First-principles data

[rVV10] SbS₂ in #12, +1% biaxial strain in the (001) plane: volume = 24.7 Å³ per atom
[r2SCAN+D3(BJ)-ATM] tetrarooseveltite (bismuth arsenate) (remark: without LO-TO splitting): highest zone-center phonon = 813 cm⁻¹
[DFT (r2SCAN)] La6As2SbBi2P in C2/m: mean distance from Bi to its 6 nearest neighbours = 3.276 Å, mean distance from P to its 6 nearest neighbours = 3.114 Å
[DFT (r2SCAN)] mercury(II) metavanadate in #12: density = 5.521 g/cm³, mean distance to the nearest neighbour = 1.748 Å, lattice constant b = 3.616 Å, lattice constant c = 6.867 Å, mean distance from the Hg site to its 6 nearest neighbours = 2.404 Å
[PET-MAD-S 1.6+D3(BJ) (machine-learned potential)] Po₃TeCl₄ in #8: volume = 30.2 Å³ per atom
[rSCAN] Ag₂BeIBr₃ in #8 (remark: doubtful): hole mass (harmonic mean over directions) = 1.313 m_e
[hybrid DFT (HSE06)] Sr₂Li₂PAs in #187: calculated smallest direct gap = 2.041 eV, hole mass (harmonic mean over directions) = 0.292 m_e
[hybrid DFT (HSE06)] NiAs-type niobium monosulfide, -1% uniaxial strain along [1-100]: lowest optical phonon at the zone centre (negative if imaginary) = 150.3 cm⁻¹
[WC] In₃AgLa₂ in #156: volume = 26.6 Å³ per atom
[DFT (r2SCAN)] Ca4Ir2Pt2C3N in Fmmm (remark: without LO-TO splitting): highest zone-center phonon = 995 cm⁻¹
[DFT (r2SCAN)] GaAgTi in #129: formation energy = -0.17 eV per atom
[MS-PBEl] cristobalite-type aluminum phosphate in #82, -3% biaxial strain in the (001) plane: energy relative to the unstrained cell = 4.365 meV/atom, mean in-plane stress, positive in tension = -1.119 GPa
[hybrid DFT (HSE06)] Sc₃YS₄ in #221: calculated band gap = 0.00 eV
[hybrid DFT (HSE06)] K₃F₂Cl in #164: calculated smallest direct gap = 6.178 eV
[PET-OMat-S (machine-learned potential)] SrNi2Si2 in I4/mmm (remark: without LO-TO splitting): highest zone-center phonon = 334 cm⁻¹
[GAM] Hf2Ti2CN3 in Cmmm: volume = 11.0 Å³ per atom